Computed values

PET-OMAD-S (machine-learned potential) run on Pb4Sn3S6Se (Cm), +2% uniaxial strain along [010] finished: mean atomic volume = 25.3 A^3/atom
DFT-r2SCAN run on ilmenite-type MgSnO3 (R-3) finished: mean atomic volume = 11.3 A^3/atom
DFT-HSE06 run on V10Ru (No. 12) finished: mean atomic volume = 13.0 A^3/atom
PET-OMat-S (machine-learned potential) run on Cs4Na4Tl4BiSb3 (No. 160) finished: mean atomic volume = 42.2 A^3/atom